Simulation summary

* Pt8Ge [I4/mmm]: r2SCAN meta-GGA calculated electronic band gap 0.0 eV
* CuNiS4 [P21/c, No. 14]: r2SCAN meta-GGA calculated electronic band gap 0.0 eV
* antiperovskite GeOSr3 [Pnma, No. 62]: HSE06 hybrid DFT calculated electronic band gap 0.8 eV
* CoCu3Hf3Si2 [P-62m, No. 189]: r²SCAN+rVV10 calculated electronic band gap 0.0 eV
* CeHf7O16 [P1]: DD-r²SCANH with spin-orbit coupling calculated electronic band gap 4.1 eV
* CuP15 [P-1, No. 2]: HSE06 hybrid DFT calculated electronic band gap 2.1 eV
* ZnTiN2 (zinc titanium nitride) [P3m1, No. 156]: HSE06 hybrid DFT calculated electronic band gap 2.1 eV
* LuScO3 (lutetium scandate) [P-1, No. 2]: HSE06 hybrid DFT calculated electronic band gap 6.2 eV
* AsN47W24 [P1, No. 1]: r²SCANh calculated electronic band gap 0.9 eV
* DyO6Tm3 [Ibca, No. 73]: DD-RSH-CAM (remark: 4f levels left out) calculated electronic band gap 7.0 eV
* half-Heusler GePdZr [F-43m, No. 216]: HSE06 hybrid DFT calculated electronic band gap 0.9 eV
* VO2(OH)·H2O [Pc, No. 7]: HSE06 hybrid DFT calculated electronic band gap 3.8 eV
* Na2Se2 (sodium diselenide) [P63/mmc, No. 194]: HSE06 hybrid DFT calculated electronic band gap 1.4 eV
* CuAu-I ordered InGaAs2 [P-4m2]: r²SCANh calculated electronic band gap 0.8 eV [measured: Ga0.5In0.5As (alloy, F-43m): band gap = 0.72 eV (polycrystal, 300 K, direct, n = 5e16 to 2.5e18 cm-3, photoconductivity)]
* As2InY [P3m1, No. 156]: HSE06 hybrid DFT calculated electronic band gap 0.9 eV
* Pr3SbSe3 [C2]: HSE06 hybrid DFT (remark: 4f levels left out) calculated electronic band gap 0.8 eV
* Ca2Ge3Mg2O12Th [I41/acd, No. 142]: HSE06 hybrid DFT calculated electronic band gap 5.1 eV
* Ni5O8 [P3121, No. 152]: r²SCAN+U calculated electronic band gap 0.9 eV
* Ba2In2O10SSi3 [Pca21, No. 29]: HSE06 hybrid DFT calculated electronic band gap 4.5 eV [measured: Ba2In2O10SSi3 (orthorhombic): band gap = 4.64 eV]
* La2Zr2O5S2 [I4/mmm]: HSE06 hybrid DFT calculated electronic band gap 3.3 eV
* ordered In0.5Ga0.5S [I4/mcm, No. 140]: r2SCAN meta-GGA calculated electronic band gap 0.2 eV
* BiGeTaO6 [P312]: r2SCAN meta-GGA calculated electronic band gap 2.8 eV
* F14V3 [I4/m, No. 87]: HSE06 hybrid DFT calculated electronic band gap 3.6 eV
* BaCu4Si [P-6m2, No. 187]: r2SCAN meta-GGA calculated electronic band gap 0.0 eV